| formula | symmetry | functional | mean atomic volume [Å^3/atom] |
|---|---|---|---|
| Sn2TiSrO6 | P4mm, no. 99 | DFT-r2SCAN | 12.9 |
| Co3PdFe | Cmcm | EAM (force field) | 12.0 |